{"compound": "IrNiCuAl3(110) surface", "space_group": "P4mm, #99", "system": "4.2 Å film", "method": "MACE-MPA-0 (machine-learned potential)", "specific surface energy [J/m²]": 1.47}
{"compound": "SnC", "space_group": "P63mc, #186", "system": "neutral native C interstitial (C_i), 36-atom cell, Sn-rich", "method": "MACE-MPA-0 (machine-learned potential)", "ΔE_f [eV]": 0.83}
{"compound": "ordered In0.2Ga0.4Al0.4As(010) surface", "space_group": "Cm, #8", "system": "8.2 Å film", "method": "PBE+D3(BJ)", "remark": "doubtful: it includes the strain energy of another functional's geometry", "specific surface energy [J/m²]": 0.79}
{"compound": "MoSnSi(0001) surface", "space_group": "P3212, #153", "system": "9.3 Å film", "method": "DFT-PBEsol", "work function Φ [eV]": 4.36}
{"compound": "ordered CdTe0.5Se0.5", "space_group": "P-4m2, #115", "method": "bond-order (force field)", "atomic volume [Å3/atom]": 30.6}
{"compound": "W2MoS4Se2", "space_group": "P3m1, #156", "system": "neutral Se vacancy (V_Se) (site 1 of 2), 36-atom cell, from the pure elements", "method": "MACE-MPA-0+D3(BJ) (machine-learned potential)", "ΔE_f [eV]": 2.58}
{"compound": "AgCo3", "space_group": "Pm-3m, #221", "method": "DFT-PBE", "atomic volume [Å3/atom]": 12.6}
{"compound": "NiAs-type SnCu(10-10) surface", "system": "3.6 Å film", "method": "DFT-r2SCAN", "specific surface energy [J/m²]": 0.71}